Calculated properties

compound  space group  case  theory  remark  calculated band gap [eV]
In2BaCl2Br2  C2/m, #12  in the In2PbCl2Br2 lattice  r2SCAN+rVV10  doubtful: it relaxed to a cell whose proportions differ from the given one's by over 8%  2.41
RuAl3  Pm-3n  -  SOGGA11  -  0.00